Computed values

Au2SbTe (space group P-6m2) was studied in WC, where its theoretical energy band gap equals 0.0 eV.